According to DFT (LDA), polar orthorhombic (Pca21) HfO2 with Al on 6.25% of the cation sites and compensating vacancies on 1.56% of the O sites ((001) film at -1% biaxial strain, one quasi-random Hf30Al2O63 cell) (remark: not checked against measurements) has a mean strain-clamped static permittivity, electronic plus ionic of 22.3, a low-frequency dielectric constant along the growth direction at constant strain of 25.3, a mean electronic dielectric constant of 5.06, a static dielectric constant along the long a axis at fixed strain of 19.0, a static relative permittivity εr along the b axis at constant strain of 22.7 and an ε33^S (static, polar axis c) of 25.3. According to DFT-PBEsol, m-phase Hf0.5Zr0.5O2 (P21/c) with a cerium content of 12.5% of all cations (epitaxial constraint: polar phase (111), biaxial strain +2%, orientation of lowest energy for this phase, 1 SQS, Hf14Zr14Ce4O64) (remark: not checked against measurements) has a mean strain-clamped static permittivity, electronic plus ionic of 23.0, a clamped static out-of-plane κ for a long axis about 55° and a 2-fold axis about 55° to the film normal, the normal lying in the obtuse angle of 23.7, a mean electronic dielectric constant of 5.63, a smallest principal component of the clamped static dielectric tensor of 20.0, an intermediate principal low-frequency dielectric constant at constant strain, ionic plus electronic of 23.8 and a largest principal static εr at constant strain of 25.2. At the DFT-PBEsol level, Be-alloyed rock-salt MgO containing 2 Be in place of Mg per 16 formula units (one quasi-random cell, (111) film clamped to the lattice of NbN, space group P1, pseudocubic axes a ≤ b ≤ c, single domain at 0 K and fixed strain) (remark: the same calculation in r2SCAN+rVV10 missed its lab check; r2SCAN+rVV10 misses the rise in permittivity seen in real (Be,Mg)O films) shows an average static permittivity ⟨εs⟩ of 12.7, a zero-frequency dielectric constant for E ⊥ film plane of 12.3, a static relative permittivity along the a axis of 12.1, an εb(0) of 12.2 and a c-axis static dielectric constant of 13.7. According to DFT-PBEsol, t-phase Hf0.5Zr0.5O2 (P42/nmc) with 12.5% Y (cation-site basis) and 3.12% compensating O vacancies (O-site basis) (epitaxial constraint: polar phase (001), biaxial strain +2%, orientation of lowest energy for this phase, 1 SQS, Hf14Zr14Y4O62) (remark: the same calculation in r2SCAN+rVV10 missed its lab check; the tetragonal cell is distorted, and is tetragonal only on average) has a mean strain-clamped static permittivity, electronic plus ionic of 31.7, a clamped out-of-plane static dielectric constant with the c axis lying in the film plane of 34.0, a smallest principal component of the clamped static dielectric tensor of 24.9, an intermediate principal low-frequency dielectric constant at constant strain, ionic plus electronic of 33.9 and a largest principal static εr at constant strain of 36.3. At the r2SCAN+rVV10 with PBEsol's Born charges and ε∞ level, perovskite CaTiO3 with 1 Sn for Ti in 8 formula units (stress-free, space group P1, pseudocubic axes a ≤ b ≤ c, single domain at 0 K and fixed strain) (remark: this method missed its lab check; functionals disagree on how polar it is; the cell is polar, so this may be a frozen ferroelectric's response; r2SCAN+rVV10 overestimates undoped CaTiO3's permittivity) shows an average static permittivity ⟨εs⟩ of 195, a static relative permittivity along the a axis of 212, an εb(0) of 205 and a c-axis static dielectric constant of 167. According to r2SCAN+rVV10 with PBEsol's Born charges and ε∞, rutile-structured TiO2 ((111) film clamped to the lattice of WO2, space group C2/c, the ideal rutile cell's axes a ≤ b, single domain at 0 K and fixed strain) (remark: this method missed its lab check; undoped rutile TiO2 comes out much too soft) has an average static permittivity ⟨εs⟩ of 90.2, a zero-frequency dielectric constant for E ⊥ film plane of 98.0, a static relative permittivity along the a axis of 67.8, an εb(0) of 67.8 and a c-axis static dielectric constant of 135. At the r2SCAN+rVV10 level, tetragonal (P42/nmc) HfO2 with Er on 6.25% of the cation sites and compensating vacancies on 1.56% of the O sites (clamped to the polar phase's (111) plane at 0% biaxial strain, in its own lowest orientation, one quasi-random Hf30Er2O63 cell) (remark: this method missed its lab check; the tetragonal cell is distorted, and is tetragonal only on average) shows a mean strain-clamped static permittivity, electronic plus ionic of 32.5, an out-of-plane static permittivity at fixed strain, fourfold axis about 55° from the film normal of 29.1, a smallest principal component of the clamped static dielectric tensor of 20.6, an intermediate principal low-frequency dielectric constant at constant strain, ionic plus electronic of 32.5 and a largest principal static εr at constant strain of 44.4. At the DFT-PBEsol level, La-doped anatase TiO2 with 2 La substituting for Ti and 1 oxygen vacancy per 8 formula units (stress-free P1 cell, most stable atomic arrangement found, axes from the ideal anatase lattice (a ≤ b), evaluated for a single domain at 0 K with strain clamped) (remark: the same calculation in r2SCAN+rVV10 missed its lab check; the anatase cell is probably only metastable; the anatase cell is partly reconstructed) shows an average static permittivity ⟨εs⟩ of 20.1, a static relative permittivity along the a axis of 27.6, an εb(0) of 16.8 and a c-axis static dielectric constant of 15.8.